## trigonal Mo<sub>4</sub>NbW (P-3m1, trigonal)
r2SCAN+SOC results
volume per atom: 16.0 Å^3/atom

## tetragonal Ba<sub>2</sub>O<sub>6</sub>SbTl (I4/m, tetragonal)
HSE12s+SOC results
volume per atom: 14.5 Å^3/atom

## InAl3P2As2 (P-4m2), +2% uniaxial strain along [110]
PET-OMAD-S (machine-learned potential) results
volume per atom: 22.9 Å^3/atom

## trigonal Al<sub>3</sub>AsSb<sub>2</sub> (P3m1, trigonal), under 0.5 GPa pressure
TPSS results
volume per atom: 27.4 Å^3/atom

## In2Al3As5 (I-4m2), at 4 GPa
r2SCAN+SOC results
volume per atom: 23.7 Å^3/atom

## Au2GeSe3 (Imm2)
DFT-LDA results
volume per atom: 24.2 Å^3/atom

## orthorhombic GeS<sub>4</sub>Se<sub>4</sub>Si<sub>3</sub> (Imm2, orthorhombic)
r2SCAN+D3(BJ) results
volume per atom: 25.1 Å^3/atom

## orthorhombic NbSi<sub>4</sub>V<sub>2</sub>W (Pmm2, orthorhombic)
PET-MAD-S 1.6 (machine-learned potential) results
remark: doubtful: it relaxed to a cell whose proportions differ from the given one's by over 8%
volume per atom: 14.0 Å^3/atom

## trigonal AuLuY<sub>2</sub>Zn<sub>2</sub> (P-3m1, trigonal)
DFT (PBEsol) results
volume per atom: 21.5 Å^3/atom

## trigonal MgSe<sub>2</sub>Te<sub>2</sub>Zn<sub>3</sub> (P3m1, trigonal)
DFT-LDA results
volume per atom: 25.3 Å^3/atom

## tetragonal ordered Mg<sub>0.75</sub>Cd<sub>0.25</sub>O (P4/mmm, tetragonal)
r2SCAN meta-GGA results
volume per atom: 10.5 Å^3/atom

## cubic CrFeV<sub>2</sub> (Fm-3m, cubic)
DFT-LDA results
volume per atom: 11.2 Å^3/atom